DFT results

ferroelectric Pca2_1 Hf0.5Zr0.5O2(111) film sandwiched between Ru(0001) electrodes under short-circuit conditions, 6 cation planes thick, ordered alloy, hcp Ru strained to fit the film, abrupt single-domain model, polarization counted from cubic fluorite, with 1/2 O removed and 1/2 F added for each outermost cation at its top interface, polarized toward the top interface, at the interface that the polarization points away from by r2SCAN+rVV10 (remark: not checked against measurements) → number of contacts from film Hf to electrode Ru, normalized by interface area 15.5 per nm², minimum Hf(film)–Ru(electrode) interatomic distance d_min 2.99 angstrom, avg. contact length, film Hf to electrode Ru 3.42 angstrom